Al3 Ni1 Ru1 in I4mm, (100) surface, 6.1 Å thick by DFT-PBEsol → N(E) within ~0.2 eV of EF 0.513 states/eV per atom
HfTiN in Cmmm by DFT-PBE → N(E) within ~0.2 eV of EF 0.462 states/eV per atom
Au1 In1 in P4/mmm, (110) surface, 5.3 Å thick by DFT-PBE → N(E) within ~0.2 eV of EF 0.413 states/eV per atom
Ge1 Ni2 Si1 in Pmm2 by DFT-PBEsol → N(E) within ~0.2 eV of EF 0.306 states/eV per atom, Fermi velocity averaged over the Fermi surface 5.878 10⁵ m/s, Voigt–Reuss–Hill shear modulus 44.81 GPa, Hill Young's modulus EH 123.6 GPa, Poisson's ratio (Voigt–Reuss–Hill average) 0.379, longitudinal acoustic velocity (polycrystalline average) 5.538 km s⁻¹
Hf1 N3 V1 Zr1 in P3m1, (112̄0) surface, 9.5 Å thick by BLYP (remark: doubtful) → N(E) within ~0.2 eV of EF 0.459 states/eV per atom
Bi1 Sn1, (001)-oriented film, roughly 10 Å in thickness, outermost Sn sites occupied by Ga by DFT-r2SCAN → N(E) within ~0.2 eV of EF 0.446 states/eV per atom
CoFe in Cmme by PW91 → N(E) within ~0.2 eV of EF 1.085 states/eV per atom, Fermi velocity averaged over the Fermi surface 2.836 10⁵ m/s, spin polarization near the Fermi level -53.51 %, highest spin moment of any atom 2.439 μ_B; vs measured: CoFe (Pm-3m): ordered moment = 2.9 μB (for Fe)
C2 Hf3 N1 in I4/mmm, (001) surface, 6.9 Å thick by DFT-PBE → N(E) within ~0.2 eV of EF 0.209 states/eV per atom